First-principles data

compound	case	functional	remark	result
an O vacancy with added 2 H near the interface of amorphous Al2O3 on amorphous InGaZn4O7	0.7 Å into the amorphous Al2O3 from interface 1	HSE06 hybrid DFT	one site in one model; the passivant doesn't stay bonded at the defect; this method missed its lab check	isotropic Zn-67 hyperfine coupling of the atom with the most spin (charge state +3) 726.5 MHz
interstitial H near the interface in model 2 of a-SiO₂ on a-InGaZnO₄	0.4 Å from interface 2 in a-SiO₂, bonded to 1 O for q = +1 and to 1 Zn for q = -1	HSE06 hybrid DFT	one site in one model; the H stays a proton, with its electrons on the stack's own atoms; this method missed its lab check	isotropic Zn-67 hyperfine coupling of the atom with the most spin (charge state 0) 903.1 MHz